Crystal  Space group  System  Method  Remark  Result
Ni₈Bi₈SI  P4, tetragonal  r²SCAN geometry  LAK + Boltzmann transport with a constant mean free path  the same calculation in r2SCAN missed its lab check; a component's sign depends on the scattering that is assumed; so anisotropic that a polycrystal's value can lie far from the mean  ordinary weak-field Hall coefficient at 295 K (negative if electron-like) (field along a) 0.829 ×10⁻¹⁰ m³/C; ordinary weak-field Hall coefficient at 295 K (negative if electron-like) (field along c) -16.2 ×10⁻¹⁰ m³/C; ordinary weak-field Hall coefficient at 295 K (negative if electron-like) (averaged over directions) -4.83 ×10⁻¹⁰ m³/C
LiRhAl₂  Fm3̄m, cubic  r²SCAN geometry  HSE06 + Boltzmann transport with a constant relaxation time  the same calculation in r2SCAN missed its lab check on Hall coefficients for a constant mean free path  ordinary weak-field Hall coefficient at 295 K (negative if electron-like) 0.703 ×10⁻¹⁰ m³/C
Pd₂Al  Pnma, orthorhombic  structure optimized with r2SCAN, axes chosen so that c > a > b  HSE06 + Boltzmann transport with a constant mean free path  the same calculation in r2SCAN missed its lab check; the mean Hall coefficient's sign depends on the scattering that is assumed  ordinary weak-field Hall coefficient at 295 K (negative if electron-like) (field along a) 0.730 ×10⁻¹⁰ m³/C; ordinary weak-field Hall coefficient at 295 K (negative if electron-like) (field along b) -2.01 ×10⁻¹⁰ m³/C; ordinary weak-field Hall coefficient at 295 K (negative if electron-like) (field along c) -0.667 ×10⁻¹⁰ m³/C; ordinary weak-field Hall coefficient at 295 K (negative if electron-like) (averaged over directions) -0.648 ×10⁻¹⁰ m³/C
LaPtIn  P6̄2m, hexagonal  r²SCAN geometry  LAK + Boltzmann transport with a constant mean free path  the same calculation in r2SCAN missed its lab check  ordinary weak-field Hall coefficient at 295 K (negative if electron-like) (field along a) 0.815 ×10⁻¹⁰ m³/C; ordinary weak-field Hall coefficient at 295 K (negative if electron-like) (field along c) 7.10 ×10⁻¹⁰ m³/C; ordinary weak-field Hall coefficient at 295 K (negative if electron-like) (averaged over directions) 2.91 ×10⁻¹⁰ m³/C